DFT results

r2SCAN+rVV10 gives a surface O atom (bonded to 3 Al, and to Si of the adsorbate; level with the adsorbate-free surface's top heavy atom; one of 3 alike) beside reacted SiCl2 (split into Si (on O) and 2 × Cl (on Al)) on clean (0001)-oriented α-Al2O3 surface (coverage 0.73 per nm²) (remark: other products may be lower) a d_min(O–Al) of 1.88 Å, a largest bonded O–Al distance of 2.13 Å and an O(surface)-Si(adsorbate) bond distance of 1.81 Å.